Calculated properties

Calculations on a regular O atom (as a self-trapping site) near the interface of amorphous HfO2 on amorphous InGaZn4O7 (2.3 Å into the amorphous InGaZn4O7 from interface 2, at a site bonded to 1 Ga + 1 In + 1 Zn) with r2SCAN meta-GGA (remark: one site in one model; shallow levels aren't counted; a stable charge may be missing) yield an equilibrium trap charge state with E$_F$ at E$_v$ of a-InGaZn$_4$O$_7$ of 1 e and a thermodynamically stable charge state for E$_F$ at the a-InGaZn$_4$O$_7$ CBM of 0.00 e.